Task: estimate the r2SCAN result for LiRh2As (No. 225).
Answer: density 9.41 g/cm³, energy above competing phases -36 meV/atom, cohesive energy 4.40 eV/atom and states at Fermi level 0.35 per eV per atom

Q: What does r2SCAN give for MgSn2Sb3 (No. 164)?
A: The density is 6.21 g/cm³, the energy above competing phases is 110 meV/atom, the cohesive energy is 2.69 eV/atom and the states at Fermi level is 0.60 per eV per atom.

Task: estimate the r2SCAN result for Be2ZnAs2 (P-4m2).
Answer: density 4.63 g/cm³, energy above competing phases 24 meV/atom, cohesive energy 3.13 eV/atom and states at Fermi level 0.04 per eV per atom

Task: estimate the r2SCAN result for Ga2AlN3 (No. 156).
Answer: density 5.22 g/cm³, energy above competing phases 19 meV/atom and cohesive energy 4.90 eV/atom

Task: estimate the r2SCAN+U result for Tl2AgVO4 (No. 15).
Answer: density 6.41 g/cm³ and energy above competing phases 47 meV/atom

Task: estimate the r2SCAN result for CrRh3 (P63/mmc).
Answer: density 11.09 g/cm³, energy above competing phases 25 meV/atom, cohesive energy 5.08 eV/atom and states at Fermi level 1.02 per eV per atom

Q: What does r2SCAN give for Na2TiF6 (No. 146)?
A: The density is 2.66 g/cm³, the energy above competing phases is 30 meV/atom and the cohesive energy is 4.78 eV/atom.
Experimentally, Na2TiF6 (hexagonal, P-3m1) has a density of 2.78 g/cm³.

Task: estimate the PBEsol result for Y3CS (No. 12).
Answer: density 4.76 g/cm³, energy above competing phases -2 meV/atom and states at Fermi level 0.49 per eV per atom

Q: What does r2SCAN give for Zn2Ga4O7F (No. 160)?
A: The density is 5.89 g/cm³, the energy above competing phases is 138 meV/atom, the cohesive energy is 4.41 eV/atom and the states at Fermi level is 0.07 per eV per atom.

Task: estimate the r2SCAN result for Hf2B2N (P-6m2).
Answer: density 12.12 g/cm³, cohesive energy 7.23 eV/atom and states at Fermi level 0.232 per eV per atom

Task: estimate the r2SCAN+rVV10 result for Nb3F8 (No. 164).
Answer: density 4.80 g/cm³, energy above competing phases 186 meV/atom and cohesive energy 5.38 eV/atom

Task: estimate the r2SCAN result for Mg2BeB2C (No. 187).
Answer: density 2.64 g/cm³, energy above competing phases 136 meV/atom, cohesive energy 4.59 eV/atom and states at Fermi level 0.16 per eV per atom

Q: What does r2SCAN give for Cu2ZnGe (No. 225)?
A: The density is 8.24 g/cm³, the energy above competing phases is 198 meV/atom, the cohesive energy is 3.15 eV/atom and the states at Fermi level is 0.30 per eV per atom.

Q: What does r2SCAN give for LaNiP2 (No. 62)?
A: The density is 5.77 g/cm³, the energy above competing phases is 77 meV/atom, the cohesive energy is 4.94 eV/atom and the states at Fermi level is 0.69 per eV per atom.

Task: estimate the r2SCAN result for CaGa2O4 (No. 14).
Answer: density 4.37 g/cm³, energy above competing phases 1 meV/atom and cohesive energy 5.19 eV/atom

Q: What does r2SCAN give for Na3MgAs (No. 129)?
A: The density is 1.92 g/cm³, the energy above competing phases is 40 meV/atom, the cohesive energy is 2.00 eV/atom and the states at Fermi level is 0.22 per eV per atom.